{"formula": "Rh5IrPt2", "sg": "I4/mmm", "xc": "r²SCAN", "shear modulus of elasticity [GPa]": 148, "Young's modulus (Y) [GPa]": 379, "Poisson's ratio": 0.28, "ρ [g/cm³]": 16.1, "incompressibility K [GPa]": 290, "A_U": 0.19}
{"formula": "Ni2Pd", "sg": "I4/mmm", "xc": "r²SCAN", "shear modulus of elasticity [GPa]": 81.0, "Young's modulus (Y) [GPa]": 214, "Poisson's ratio": 0.32, "ρ [g/cm³]": 10.2, "incompressibility K [GPa]": 201, "A_U": 1.2}
{"formula": "Hf3Ir2Sn3", "sg": "P-62m", "xc": "r²SCAN", "shear modulus of elasticity [GPa]": 63.3, "Young's modulus (Y) [GPa]": 166, "Poisson's ratio": 0.31, "ρ [g/cm³]": 13.4, "incompressibility K [GPa]": 147, "A_U": 0.19}
{"formula": "Cr2Rh3Cu", "sg": "P4/mmm", "xc": "r²SCAN", "shear modulus of elasticity [GPa]": 92.5, "Young's modulus (Y) [GPa]": 240, "Poisson's ratio": 0.30, "ρ [g/cm³]": 9.94, "incompressibility K [GPa]": 196, "A_U": 1.2}
{"formula": "DyRhIn5", "sg": "P4/mmm", "xc": "r²SCAN", "shear modulus of elasticity [GPa]": 39.4, "Young's modulus (Y) [GPa]": 102, "Poisson's ratio": 0.29, "ρ [g/cm³]": 8.78, "incompressibility K [GPa]": 80.4, "A_U": 0.08}
{"formula": "LaIrAs", "sg": "P63/mmc", "xc": "r²SCAN", "shear modulus of elasticity [GPa]": 30.2, "Young's modulus (Y) [GPa]": 83.6, "Poisson's ratio": 0.38, "ρ [g/cm³]": 10.1, "incompressibility K [GPa]": 112, "A_U": 1.0}
{"formula": "Hf6Ru7Ga16", "sg": "Fm-3m", "xc": "r²SCAN", "shear modulus of elasticity [GPa]": 61.2, "Young's modulus (Y) [GPa]": 162, "Poisson's ratio": 0.33, "ρ [g/cm³]": 10.4, "incompressibility K [GPa]": 155, "A_U": 1.8}
{"formula": "Mg4AlSn", "sg": "P4/mmm", "xc": "r²SCAN", "shear modulus of elasticity [GPa]": 25.9, "Young's modulus (Y) [GPa]": 64.8, "Poisson's ratio": 0.25, "ρ [g/cm³]": 2.68, "incompressibility K [GPa]": 43.4, "A_U": 0.20}
{"formula": "C4H4O4Pb", "sg": "P21/c", "xc": "r2SCAN+rVV10", "shear modulus of elasticity [GPa]": 10.3, "Young's modulus (Y) [GPa]": 27.1, "Poisson's ratio": 0.31, "ρ [g/cm³]": 3.98, "incompressibility K [GPa]": 24.4, "A_U": 1.5}
{"formula": "PbSnS3", "sg": "Pnma", "xc": "r2SCAN+rVV10", "shear modulus of elasticity [GPa]": 23.0, "Young's modulus (Y) [GPa]": 57.1, "Poisson's ratio": 0.24, "ρ [g/cm³]": 5.96, "incompressibility K [GPa]": 34.2, "A_U": 0.98, "experimental value": "density 5.96 g/cm³ (orthorhombic)"}
{"formula": "Zr3Ti4", "sg": "P63/m", "xc": "r²SCAN", "shear modulus of elasticity [GPa]": 32.1, "Young's modulus (Y) [GPa]": 87.4, "Poisson's ratio": 0.36, "ρ [g/cm³]": 5.54, "incompressibility K [GPa]": 104, "A_U": 0.86}
{"formula": "BaAuAl2Si", "sg": "I4mm", "xc": "r²SCAN", "shear modulus of elasticity [GPa]": 43.5, "Young's modulus (Y) [GPa]": 109, "Poisson's ratio": 0.25, "ρ [g/cm³]": 6.34, "incompressibility K [GPa]": 71.6, "A_U": 0.50}